Calculated properties

## In2GeTe [I-42d], -0.8% biaxial strain in the (001) plane
r2SCAN results
lowest ω$_{opt}$(Γ) (< 0 if imaginary): 40.58 cm⁻¹

## triclinic LiZnBO$_{3}$ [P$\bar{1}$]
MACE-MPA-0+D3(BJ) (machine-learned potential) results
incompressibility: 69 GPa

## tetragonal WNi$_{3}$In$_{2}$ intermetallic [P4/mmm], on the lattice of WNi3Mg2
HSE06 results
electronic DOS in a window of about ±0.2 eV centered on the Fermi energy: 0.472 states/eV per atom

## cubic Ti$_{4}$BN$_{3}$ [Pm$\bar{3}$m]
LAK results
ΔE$_{f}$: -1.5 eV atom⁻¹

## orthorhombic MnIr$_{2}$ intermetallic [Cmmm]
r2SCAN results
computed bandgap energy: 0.0 eV

## PbHg3Se2Te2 [Cm]
HSE06 results
m$_{e}$*: 0.22 m₀

## tetragonal LaPdAs (lanthanum palladium arsenide) [I4$_{1}$md]
PBEsol results
lowest ω$_{opt}$(Γ) (< 0 if imaginary): 46.67 cm⁻¹

## trigonal ordered Ca$_{2}$BO$_{3}$Br$_{0.5}$Cl$_{0.5}$ [P3m1]
r2SCAN+D3(BJ)-ATM results
direction-averaged hole mass m$_{h}$ (harmonic mean): 1.351 m₀